Calculated properties

DFT (PBEsol) predicts that IrCo2Al2Ga (I4/mmm) has an E_mix (ref. IrCo2Al3 and IrCo2Ga3, both P4/mmm) of 12.39 meV per atom, a Poisson's ratio (Voigt–Reuss–Hill average) of 0.281, a polycrystalline longitudinal elastic wave velocity v_l of 5.981 km/s, a transverse sound velocity v_t of the polycrystalline aggregate of 3.298 km/s and a Debye temperature from elastic constants of 476.7 K.